Computed values

TiMo$_{2}$NiSi$_{4}$ (Pm, No. 6) (-1% uniaxial strain along [100]) was studied in DFT (PBE), where its longest distance from Ni to its first shell of neighbours equals 2.552 Å and its mean transverse strain equals 0.344 %.

Within DFT (PBEsol), RuNiSi$_{2}$ (P2$_{1}$, No. 4) (-1.2% biaxial strain in the (001) plane) is found to have a longest distance from Ni to its first shell of neighbours of 2.848 Å and a strain normal to the (001) plane of 1.171 %.

Within DFT (PBE), Co$_{2}$NiSi$_{6}$ (Immm, No. 71) is found to have a longest distance from Ni to its first shell of neighbours of 2.350 Å.

Within DFT (PBEsol), PdNi$_{3}$Ge$_{4}$ (Pm, No. 6) (at 15 GPa) is found to have a longest distance from Ni to its first shell of neighbours of 2.789 Å and a change in volume of -7.712 %.

Co$_{2}$Pt$_{2}$PdNi (C2/m, No. 12) (at 1.5 GPa) was studied in DFT (PBE), where its longest distance from Ni to its first shell of neighbours equals 2.707 Å and its change in volume equals -0.720 %.

Within DFT-LDA, AgAuNi$_{4}$Sn$_{4}$ (Pm, No. 6) (+2.4% uniaxial strain along [010]) is found to have a longest distance from Ni to its first shell of neighbours of 2.821 Å and a mean transverse strain of -0.812 %.

Ni$_{3}$Ag$_{3}$Sn$_{2}$ (Pm, No. 6) (+0.8% uniaxial strain along [100]) was studied in DFT (PBEsol), where its longest distance from Ni to its first shell of neighbours equals 3.013 Å and its mean transverse strain equals -0.259 %.

FePtPdNi (Pmmm, No. 47) (at 4 GPa) was studied in DFT (PBE), where its longest distance from Ni to its first shell of neighbours equals 2.709 Å and its change in volume equals -1.954 %.